[AM05] Ti3Rh6FeCo2 (space group C2/m) (remark: not the ground state): total magnetic moment per atom = 0.21 μB/atom
[r2SCAN+rVV10] Ba3LaFe2O9 (space group P-3m1), neutral Fe vacancy, 30-atom cell, from the pure elements: defect formation energy = 8.36 eV
[WC] BiLaO6PbSn (space group #146) (remark: doubtful: it includes the strain energy of another functional's geometry): E_form = -1.87 eV per atom
[hybrid DFT (HSE06)] B2O6RaSn (space group #148), S(O), 1 of 18 replaced: substitution energy = 3.45 eV
[DFT (r2SCAN)] CaCu4O4Sr (space group #119): E_form = -1.55 eV per atom
[r2SCAN+rVV10] VCr2Mn (space group F-43m), (110) surface, 4.0 Å film (remark: doubtful: the run may have ended in a false, metastable or unconverged electronic or spin state): electron work function = 4.30 eV
[DFT (LDA)] AsAuTe(0 1 0) surface (space group #8), 8.0-Å-thick slab: electron work function = 4.79 eV
[DFT (r2SCAN)] Al5Ti2Zr (space group #139), Sn(Al) (next to 8 Al and 4 Zr), 1 of 25 replaced: DOS within ~0.4 eV of E_F = 0.483 states/eV per atom